formula; symmetry; functional; average volume per atom [Å3/atom]
tetragonal CsNi2Te2; I4/mmm; r2SCAN+rVV10; 26
monoclinic La5Mg; C2/m; r²SCAN; 34